First-principles data

compound  space group  theory  remark  magnetic moment [μB per atom]
monoclinic CrTi₂Te₄  No. 12  r2SCAN  -  0.86
LuV2O6  P-1  r2SCAN+U  -  0.00
MgCdZn2Te4  I-42m  r2SCAN  -  0.00
defect chalcopyrite CdAl₂Te₄  -  HSEsol  -  0.00
hexagonal Zr₂GeTe  No. 194  r2SCAN  -  0.00
TiTaSbO6  P-1  r2SCANh  -  0.00
Sb8Se3  R-3m  r2SCAN+rVV10  -  0.00
tetragonal V₅SiB₂  No. 140  r2SCAN  -  0.00
rhombohedral Bi₆NpO₁₂  No. 148  r2SCAN  the magnetic order is undecided  0.05
Mg2Ni3P  R-3m  r2SCAN  -  0.00
BaCu2O2  I41/amd  r2SCAN+rVV10  -  0.00
tetragonal TbCuAs₂  No. 129  r2SCAN  4f moments left out  0.00